First-principles data

Cl_Si substitutional defect at the (113) twin boundary in C54-type TiSi₂, area per solute 0.72 nm², axis convention a < b < c by GGA-PBEsol (remark: not checked against measurements; the fracture surfaces are metastable) => Rice-Wang embrittlement energy per solute atom, signed negative for embrittlers and positive for cohesion enhancers, solute at its lowest-energy site on either fracture surface -2.90 eV
an isolated pair of neutral Cu and As atoms, lowest electronic state found, relative to the separate atoms by scalar-relativistic LDA (remark: not checked against measurements) => interaction energy ΔE_int at 0.25 Å 9776.7 eV, interaction energy ΔE_int at 0.3 Å 6433.2 eV, interaction energy ΔE_int at 0.35 Å 4280.6 eV, interaction energy ΔE_int at 0.4 Å 2905.3 eV, interaction energy ΔE_int at 0.45 Å 2051.3 eV, interaction energy ΔE_int at 0.5 Å 1496.4 eV